At the r2SCAN level, cubic MnPb2TeO6 [Fm-3m] (remark: not the ground state) shows a volume of 13.2 Å³ per atom. According to PBEsol, tetragonal As2O2Se [I4/mmm] has a formation energy of -0.59 eV per atom. According to r2SCAN, Rb2SnCl2Br4 [C2/m] has a formation energy of -1.60 eV per atom. According to LDA, tetragonal GePb3 [I-42d] has a volume of 33.0 Å³ per atom. According to DD-RSH-CAM, tetragonal ScMgNO [P4/mmm] has a theoretical smallest direct gap of 2.353 eV. According to PET-OMat-S (machine-learned potential), tetragonal Mo5V3 [P4/mmm] (at 16 GPa) has a volume of 13.9 Å³ per atom. According to PBEsol, tetragonal InAu2Cu [P4/mmm] has a density of states within about 0.2 eV of the Fermi level of 0.291 states/eV per atom, a mean Fermi velocity of 11.84 10⁵ m/s, a shear modulus (Hill average) of 26.15 GPa, a Young's modulus (Hill average) of 73.80 GPa, an elastic constant C11 of 168.2 GPa and an elastic constant C12 of 107.5 GPa. At the r2SCAN level, orthorhombic ZrHf2Sc9 [Immm] shows a volume of 23.9 Å³ per atom. According to MACE-MPA-0 (machine-learned potential), tetragonal Sn4Se5 [I4/m] has an elastic constant C44 of 10.92 GPa, a Poisson's ratio (Hill average) of 0.299, a longitudinal speed of sound in a polycrystal of 3.196 km/s, a transverse speed of sound in a polycrystal of 1.711 km/s and an elastic Debye temperature of 187.7 K. According to MACE-MPA-0 (machine-learned potential), monoclinic SnZrCa2N4 [P2/m] (remark: without LO-TO splitting) has a highest zone-center phonon of 565 cm⁻¹. According to PBEsol, orthorhombic InSbS3 [Pnma] has a static dielectric constant of 29.6. According to HSE06, tetragonal NiRuSrSi2 [I-4m2] has a density of states within about 0.2 eV of the Fermi level of 0.238 states/eV per atom.